First-principles data

We ran r2SCAN on BiVS4 (P-6m2) and found that its calculated energy band gap is 0.00 eV.
We ran PBE on MgZnSe$_{2}$ (Cm, no. 8) (+1.2% uniaxial deformation along [001]) and found that its orientationally averaged effective hole mass (harmonic average) is 0.376 m0, its strain energy E$_{s}$ is 0.311 meV per atom and its uniaxial tensile stress (negative in compression) is 0.688 GPa.
We ran PBE0 on KLaTi2O6 (P4/mmm) and found that its calculated minimum direct energy gap is 4.298 eV.
We ran PBE on WMoO$_{6}$ (Amm2, no. 38) (at 6 GPa) (remark: without LO-TO splitting) and found that its top zone-centre optical mode is 982 1/cm.
We ran MACE-MPA-0 (machine-learned potential) on BIn2N3 (P3m1) and found that its minimum optical phonon frequency ω$_{min}$ at the Γ point (imaginary modes negative) is -165.6 1/cm.
When CSi$_{2}$ (C2/m, no. 12) ((100) in-plane biaxial strain of -2.4%) is calculated with PBEsol, the electronic density of states at the Fermi level N(E$_{F}$) is 0.215 states/eV per atom.
When Ta$_{2}$TiC$_{3}$ (P-3m1, no. 164) is calculated with WC (remark: doubtful: it includes the strain energy of another functional's geometry), the formation energy is -0.84 eV atom⁻¹.
We ran PBEsol on a 2D sheet of WReS$_{4}$ (ε$_{xx}$ = +2%, other strain components zero, x ∥ shortest lattice vector) and found that its density of states N(E) averaged over approximately E$_{F}$ ± 0.2 eV is 0.560 states/eV per atom, its strain energy E$_{s}$ is 3.185 meV per atom and its uniaxial membrane stress (negative in compression) is 1.573 N/m.
When 2H-SiGe ((0001) in-plane biaxial strain of +1%) is calculated with HSE06, the calculated energy band gap is 0.94 eV. Measurements on Si0.5Ge0.5 (alloy, amorphous) find an optical gap of 1.43 eV (film, hydrogenated a-Si,Ge:H, about 50 at.% Ge, magnetron sputtered, Tauc plot).
We ran PBE on titanium(IV) oxide (Pnma, no. 62) and found that its calculated minimum direct energy gap is 3.152 eV. Experiment gives TiO2 (anatase, I41/amd) a smallest direct gap of 3.5 eV.
We ran r2SCAN on Pb$_{2}$TiSnO$_{6}$ (Pmm2, no. 25) and found that its electron effective mass is 0.65 m0.
When FeCoPtNi (Pmmm, no. 47) ((010)-plane biaxial strain: +1.6%, cell clamped out of plane) is calculated with PBEsol, the mean nearest-neighbor separation is 2.563 Å, the min. Co–1NN distance is 2.563 Å and the largest Co–ligand distance in the first coordination shell is 2.611 Å.
We ran PBEsol on BaMnGe$_{2}$ (I4/mmm, no. 139) and found that its magnetization M is 0.00 μ_B/atom.
We ran PET-OMat-S (machine-learned potential) on Fe$_{4}$CoNi (Pm, no. 6) and found that its minimum optical phonon frequency ω$_{min}$ at the Γ point (imaginary modes negative) is 106.0 1/cm.
We ran r2SCAN on Sc$_{2}$InAl$_{3}$N$_{6}$ (Cm, no. 8) ((001) in-plane biaxial strain of -4.5%) and found that its largest N–ligand distance in the first coordination shell is 2.910 Å and its out-of-plane strain normal to (001) is 8.047 %.
When Li$_{2}$AgAlN$_{2}$ (Pmn2$_{1}$, no. 31) is calculated with SCAN, the electron effective mass is 0.35 m0.